Computed values

Within DFT-r2SCAN, Ba3SrZn2O6 (space group No. 5) is found to have a formation energy from the elements of -2.39 eV/atom.
Hg3SnSe2Te2 (space group No. 99) was studied in PET-OMat-S (machine-learned potential) (remark: doubtful: it relaxed to a cell whose proportions differ from the given one's by over 8%), where its formation energy from the elements equals -0.13 eV/atom.
LaY5As6 (space group C2/m) was studied in BEEF-vdW (remark: doubtful: it includes the strain energy of another functional's geometry), where its formation energy from the elements equals -1.53 eV/atom.
Ni5Si2 (space group No. 15) was studied in DFT-PBEsol (remark: doubtful: it relaxed to a cell whose proportions differ from the given one's by over 8%), where its formation energy from the elements equals -0.52 eV/atom. In the lab, Ni5Si2 (P321) shows a formation enthalpy of -302 kJ/mol, or -0.447 eV/atom (298 K).
Within WC, Nb6GaSn (space group No. 200) (remark: doubtful: it includes the strain energy of another functional's geometry) is found to have a formation energy from the elements of -0.19 eV/atom.
RhCo3C (space group Pm-3m) was studied in DFT-HSE06 (remark: doubtful: it includes the strain energy of another functional's geometry), where its formation energy from the elements equals 0.11 eV/atom.
Within optPBE-vdW, La2NBi (space group No. 129) is found to have a formation energy from the elements of -1.37 eV/atom.
Within MACE-MPA-0 (machine-learned potential), Ag7Cu (space group No. 123) is found to have a formation energy from the elements of 0.03 eV/atom.